{"compound": "vapor-phase ligand metathesis of WCl6 with GeH4 giving WHCl5 and GeH3Cl", "method": "CCSD(T)//ωB97X-D3(BJ)", "remark": "not checked against measurements", "reaction enthalpy at 298 K [kJ/mol]": 13.6}
{"compound": "single Nb atom adsorbed on the pristine β-Mo2N(001) surface", "method": "rev-vdW-DF2", "remark": "the same calculation in r2SCAN+rVV10 missed its lab check on barriers; the adatom is metastable, as it's lower once it enters or rearranges the surface", "hopping diffusion barrier in the easiest direction [eV]": 0.675}
{"compound": "H-precovered AlN(0001)", "system": "reaction Ga(C2H5)3(g) + H* → Ga(C2H5)2* + C2H6(g) (exchange with a surface group; the molecule's C atom bonds to the surface group's H atom, and the rest of the molecule stays on the surface) at a surface Al atom, 0.75 ML H coverage, 1.00 nm² surface cell", "method": "RPBE//r2SCAN+rVV10", "remark": "not checked against measurements; a higher saddle may lie on the way; a lower path may exist; other bonds change too; the saddle covers only a later part of the step; the saddle covers only part of the step", "reverse barrier (from the adsorbed products) [eV]": 2.27}
{"compound": "amorphous indium gallium zinc oxide with an atomic ratio of In:Ga:Zn = 2:1:3", "system": "Zn atom (bonded to 4 O at 1.93 to 2.01 Å), pristine, quenched model 6", "method": "LAK on r2SCAN geometries", "remark": "such values missed their lab check; a learned potential made the glass", "quadrupole coupling C_Q of ⁶⁷Zn [MHz]": 16.2}
{"compound": "SiH2Cl2/fluorinated rutile-GeO2(110) (F_t 5.6 nm⁻², F_br 5.6 nm⁻²)", "system": "adsorbed without dissociation, 0.93/nm²", "method": "r2SCAN+rVV10", "remark": "at best metastable, as a reacted form is lower in r2SCAN+rVV10", "deformation energy of the surface [eV]": 0.00, "deformation energy of the adsorbate [eV]": 0.00, "interaction energy of the deformed adsorbate and surface [eV]": -0.36, "nonlocal dispersion term of the adsorption energy [eV]": -0.25, "zero-point energy change on adsorption [eV]": 0.02, "highest harmonic wavenumber of the adsorbate [cm-1]": 2289}
{"compound": "(010)-oriented monoclinic HfO2 between two (001)-oriented TiN electrodes", "system": "O atom (bonded to 1 Si at 1.68 Å, 2 Hf at 2.18 to 2.26 Å and 1 Ti at 2.34 Å; bonded to the added Si; 2.3 Å into the monoclinic HfO2(010) from the electrode's outer plane) at Si on Hf's site (3.1 Å into the monoclinic HfO2(010) from the electrode's outer plane) in a stack", "method": "DFT-r2SCAN", "remark": "one small model of the interface; the stack has a lower, rebuilt form; includes a wider rearrangement of the stack", "Bader charge of O (ground state) [e]": -1.57, "gain of electrons on the atom with a core hole (in the bands within about 1 eV of the Fermi level)": -0.01}
{"compound": "adsorbed AlH(CH3)2 on the aluminum-terminated (001) surface of θ-phase CuAl2 precovered by 9.6 chlorine atoms per square nanometer", "system": "slab cell with a surface area of 1.46 nm²", "method": "rev-vdW-DF2", "remark": "the surface itself rearranges; the layer rearranges into a higher form than its reference, and a lower one may exist; the layer has a lower arrangement that the search missed; may include a further rebuilding of the surface", "shortest bond from adsorbate H to surface Al [Å]": 1.70, "Al-C bond length within the adsorbate [Å]": 1.95, "Al-H bond length within the adsorbate [Å]": 1.77}
{"compound": "rutile SnO2", "space_group": "P4_2/mnm, no. 136", "system": "Cr_Sn defect, spin-polarized, total moment 1 μB at charge state +1 and 2 μB at charge state 0", "method": "DD-r2SCAN", "remark": "the spin is unsure; such barriers missed their lab check, and real ones can be far lower", "classical capture barrier from the configuration-coordinate curves (electron capture at charge +1) [eV]": 1.34, "Marcus capture barrier (electron capture at charge +1) [eV]": 2.05, "classical capture barrier from the configuration-coordinate curves (hole capture at charge 0) [eV]": 0.01, "Marcus capture barrier (hole capture at charge 0) [eV]": 0.02}